Simulation summary

With r²SCAN+rVV10, we obtain for a bare Pt(111) slab (1.07 nm² cell) (remark: its electronic state is in doubt) a workfunction of 5.82 eV.

With rev-vdW-DF2, we obtain for a layer of atomic chlorine adsorbed on silicon-terminated TiSi(210) (cell axes ordered b < c < a) (0.97 nm² cell) (remark: at best metastable in rev-vdW-DF2; may be far too high, as forms that rebuild the surface were set aside) a work function at a coverage of 13.3 per nm² of 5.71 eV and an adsorbate Bader charge, averaged over the adlayer, at 13.3 adsorbates/nm² of -0.59 e.

Calculations on a freestanding 0.66-nm-thick (100)-oriented thin film of CoSi (No. 198) (12 atomic layers, both faces Co/Si-terminated and cut 0.87 Å above the next Co/Si layer, with 5.2 F atoms/nm² adsorbed in an ordered layer on the top face) with PBEsol on rescaled r²SCAN geometries (remark: this method missed its lab check on elements' work functions) yield a (Φ_top + Φ_bottom)/2 of 5.32 eV.

With r²SCAN+rVV10, we obtain for a single Cu adatom on freestanding monolayer graphene with a divacancy edged by 4 alternating N and O dopants (where it lands, in a periodic sheet of 70 atoms) a φ on the metal-atom side of 3.78 eV.